First-principles data

CaIrPtSi2 (space group P4/nmm), (100) surface, 4.1 Å film
functional: optB86b-vdW
remark: doubtful: it includes the strain energy of another functional's geometry
surface energy: 1.64 J/m²

SbGaS2Te (space group Cc), (010) surface, 18.6 Å film
functional: r²SCAN
remark: doubtful: it includes the strain energy of another functional's geometry
surface energy: 0.11 J/m²

PtCu2Al (110) surface (space group F-43m), 6.3 Å film
functional: HSE12s
remark: doubtful: it includes the strain energy of another functional's geometry
surface energy: 1.45 J/m²

SrMg2Bi2 (100) surface (space group C2/m), 9.8 Å film
functional: HSE
remark: doubtful: it includes the strain energy of another functional's geometry
surface energy: 0.69 J/m²

ordered Ta2Ge0.5Si0.5 (101) surface (space group P4/mcc), 3.9 Å film
functional: r²SCAN+SOC
remark: doubtful: it includes the strain energy of another functional's geometry
surface energy: 2.39 J/m²

Fr2MoOCl5 (100) surface (space group I4mm), 14.5 Å film
functional: HSE
surface energy: 0.08 J/m²

MgZrNi2 (110) surface (space group Fm-3m), 8.7 Å film
functional: r²SCAN
surface energy: 1.60 J/m²

FeCr2S4 (space group C2/m), (010) surface, 6.2 Å film
functional: GGA-PBEsol
remark: doubtful
surface energy: 1.02 J/m²

TiNi4Al5 (space group P4/mmm), (101) surface, 11.2 Å film
functional: r²SCAN
surface energy: 2.40 J/m²

Sn3Si6C (010) surface (space group Imm2), 3.9 Å film
functional: r²SCAN+D3(BJ)
surface energy: 0.96 J/m²

ordered Mn2Ga0.5Al2.5 (100) surface (space group C2/m), 17.7 Å film
functional: r²SCAN+rVV10
remark: doubtful: it includes the strain energy of another functional's geometry
surface energy: 1.89 J/m²

CdO (0001) surface (space group P6_3/mmc), 7.1 Å film
functional: r²SCAN
surface energy: 0.64 J/m²
experimental value: CdO (Fm-3m): mean surface energy = 0.5 J/m² (rough surface enthalpy from heat of dissolution of powder, heat of solution calorimetry)

CoNi2 (space group I41/amd), (001) surface, 10.3 Å film
functional: MEAM (force field)
surface energy: 1.99 J/m²

PdNiSn (001) surface (space group P2_1/m), 12.4 Å film
functional: GGA-PBEsol
surface energy: 0.96 J/m²

InAl3PAs3 (11-20) surface (space group R3m), 8.1 Å film
functional: HISS
remark: doubtful: it includes the strain energy of another functional's geometry
surface energy: 0.84 J/m²

Ti6AuAs2 (10-10) surface (space group P-62m), 6.1 Å film
functional: HSE
remark: doubtful: it includes the strain energy of another functional's geometry
surface energy: 2.10 J/m²